First-principles data

MACE-MPA-0 (machine-learned potential) predicts that the (110) face of Cr-Pd-Au compound CrPd4Au4 (space group I4/mmm) (11.9 Å film) (remark: not the ground state) has a surface energy of 1.0 J/m².
DFT (PBEsol) predicts that a Mo substitutional on Al in NiAs-type AlP (1 in 24) has a substitution energy of 0.8 eV.
r2SCAN meta-GGA gives the Pt-Pd compound PtPd8 (space group I4/mmm) a volume of 15 Å³ per atom.
HSE06 hybrid DFT gives the (110) face of Cs-K-Au compound Cs4KAu5 (space group P4/mmm) (8.8 Å film) an ionization energy of 3.4 eV.
r2SCAN meta-GGA predicts that In substituting for Sr in SrZrO3 (space group Pnma) (1 in 8) has a substitution energy of 5.3 eV.
r2SCAN meta-GGA predicts that a neutral Bi vacancy (next to 8 Bi, 2 Ca and 2 La) in Ca-La-Bi compound CaLaBi6 (space group P4/mmm) (32-atom cell) has a mean outward shift of the defect site's first shell of neighbours of -0.082 Å and a largest shift of a host atom of 0.178 Å.
DD-PBE0 gives a neutral F vacancy in Mn2SnF6 (manganese tin fluoride) (space group P-31m) (27-atom cell) (remark: doubtful) a calculated widest gap near the Fermi level of 2.734 eV.
r2SCAN meta-GGA predicts that 2H-TaSe2 has a density of states within about 0.4 eV of the Fermi level of 0.623 states/eV per atom.
revTPSS predicts that BaGe7As6P6 (space group P-1) has a calculated band gap of 0.9 eV.
r2SCAN meta-GGA predicts that a Zn substitutional on Mo in MoP (molybdenum phosphide) (space group P-6m2) (1 in 27) has a substitution energy of 3.0 eV.
DFT-LDA predicts that a neutral Br-on-Li antisite in Li2PdBr6 (lithium palladium bromide) (space group P-31m) (27-atom cell, from the pure elements) (remark: doubtful: it includes the strain energy of another functional's geometry) has a formation energy of 4.5 eV.
DFT (PBEsol) predicts that Li2Cu2TiS4 (lithium copper titanium sulfide) (space group I-42m) has an electron effective mass of 1.70 electron masses.